DFT results

We ran DFT-PBEsol on SnSi2 (space group I-4m2, tetragonal) (-0.8% biaxial strain parallel to (110)) and found that its V/N is 24.2 Å^3/atom.

We ran DFT-PBEsol on Y2InGaO6 (space group P-6m2, hexagonal) (+1% biaxial strain parallel to (0001)) and found that its V/N is 13.3 Å^3/atom.